DFT results

1. interstitial H near the SiO₂/4H-SiC interfaces on both polar faces, 7.0 Å into the 4H-SiC from interface 2, the C face, (000-1), of 4H-SiC against SiO2, bonded to 1 C + 1 Si at charge +1, bonded to 4 Si at charge -1: r²SCAN (remark: one site in one model; shallow levels aren't counted) lowest-formation-energy charge state with the Fermi level at the valence band edge of 4H-SiC 1 e, stable defect charge in the n-type limit (E_F = E_CBM) of 4H-SiC -1 e